{"compound": "As₄LaSc₃Te₄", "space_group": "Pm", "method": "DFT (PBEsol)", "formation energy per atom [eV atom⁻¹]": -1.1}
{"compound": "Ra2TeH2", "system": "(101) film, about 8 Å thick (on the ordered crystal's own axes), with I for the outermost H", "method": "DFT (r2SCAN)", "electron affinity χ [eV]": 1.7}
{"compound": "Bi3InSb2Te9", "system": "sheet", "method": "hybrid DFT (HSE06)", "remark": "doubtful", "ionization potential (IP) [eV]": 5.4}
{"compound": "Ga₂MnSe₄", "space_group": "I-4", "system": "silver dopant on a manganese site, 1/5 substitution", "method": "LDA+U", "remark": "doubtful: the moment doesn't fit the electron count, so bands are partly filled on this k-mesh", "net spin magnetisation per cell [Bohr magnetons]": 19.37, "largest single-site spin moment (m_max) [Bohr magnetons]": 4.509}